[r²SCAN] Nb₂RuAu in P4/mmm, 197Au Mössbauer effect: electric quadrupole splitting at the gold nucleus = -0.48 mm/s, electric field gradient Vzz at Au = -4.51 ×10²¹ V/m², Au quadrupolar asymmetry parameter ηQ = 0.00
[r2SCAN+rVV10 with HSE06 band edges] monolayer PbI2 on NiSi2(111) (remark: this method failed a lab check: a barrier's change between two contacts, against spectra): barrier height ΦBn = 0.104 eV
[r²SCAN] Zn contact on GaSb (100): specific interface energy γi = 0.51 J/m²
[r2SCAN with HSE06 band edges] bixbyite Y₂O₃, interstitial oxygen (Oᵢ), in the growth limit that most favours this defect: formation energy with the Fermi level at midgap = 0.21 eV